formula, space group, theory, result
AuSnIrS3, Cmcm, r2SCAN, mass density 8.12 g/cm^3
BaPt2Al2, P21/c, r2SCAN, E_f -1.02 eV/atom
RbFeRuCl6, C2, r2SCAN+U+rVV10, effective density of states at the valence band edge at 300 K 5.5e+20 cm^-3; energy separation to the next valence band of the same spin 0.00 eV; energy offset to the valence-band maximum of the other spin channel 0.27 eV
CaFe2Ga9, P6/mmm, r2SCAN, E_f -0.18 eV/atom